{"compound": "bare tungsten(110)", "system": "reaction Mo(NtBu)2(NMe2)2 → Mo(NtBu)(NMe2)2* + NtBu* (Mo(NtBu)2(NMe2)2 = bis(tert-butylimido)bis(dimethylamido)molybdenum) at a full inhibitor layer of trimethoxy(propyl)silane (bound by Si(nPr)(OMe)3 → SiC5H13O2* + CH2O* + ½ H2; 2.0 per nm²), less one molecule per cell,, slab cell with a surface area of 1.48 nm²", "method": "r2SCAN+rVV10", "remark": "the reference layer relaxed to a lower form", "Bader partial charge on the reacting W atom in the transition-state structure [e]": 0.19, "Bader partial charge on the reacting Mo atom in the transition-state structure [e]": 1.57, "Bader partial charge on the reacting N atom in the transition-state structure [e]": -1.27}
{"compound": "amorphous WO₃, OH coverage 4.1 nm⁻² (native WOx model)", "system": "reaction RuCp2 → C10H9Ru* + H* (by C-H scission; RuCp2 = bis(cyclopentadienyl)ruthenium), slab cell with a surface area of 1.46 nm²", "method": "r2SCAN+rVV10", "remark": "one patch of a glass that a learned potential made", "Bader partial charge on the reacting W atom in the transition-state structure [e]": 2.97, "Bader partial charge on the reacting O atom in the transition-state structure [e]": -0.95, "Bader partial charge on the reacting C atom in the transition-state structure [e]": -0.38, "Bader partial charge on the reacting H atom in the transition-state structure [e]": 0.30}